DFT results

Task: estimate the DFT (r2SCAN) result for Ga2Si2O7 (space group P21/c).
Answer: volume per atom 10.6 Å³ per atom

Task: estimate the DFT (r2SCAN) result for tetragonal Ba$_{2}$Y$_{2}$Sc$_{6}$In$_{4}$O$_{3}$ (space group I$\bar{4}$m2).
Answer: volume per atom 23.0 Å³ per atom

Task: estimate the DFT (r2SCAN) result for trigonal ordered ZnTe$_{0.25}$S$_{0.75}$ (space group P3m1).
Answer: ΔE$_{f}$ -0.81 eV per atom

Task: estimate the hybrid DFT (HSE06) result for rhombohedral ordered BaGe$_{1.5}$Si$_{0.5}$ (space group R32).
Answer: computed min. direct gap 0.47 eV

Task: estimate the DFT (r2SCAN) result for triclinic BaBi$_{4}$Ti$_{4}$O$_{15}$ (space group P1).
Answer: magnetic moment 0.00 μB per atom

Task: estimate the DFT (r2SCAN) result for monoclinic SmTiO$_{2}$N (space group P2$_{1}$).
Answer: shear modulus of elasticity 109 GPa and modulus of elasticity 276 GPa

Task: estimate the r2SCAN+rVV10 result for cubic ZnIn$_{2}$Se$_{4}$ (space group Fd$\bar{3}$m).
Answer: magnetic moment 0.00 μB per atom

Task: estimate the DFT (r2SCAN) result for monoclinic BiFeCl$_{4}$ (space group C2/m).
Answer: D$_{calc}$ 4.05 g cm⁻³, energy relative to competing phases 71 meV/atom and E$_{coh}$ per atom 3.01 eV per atom